Computed values

Formula; Functional; Volume [Å³ per atom]
Heusler AlNi2Ta; LAK; 13.5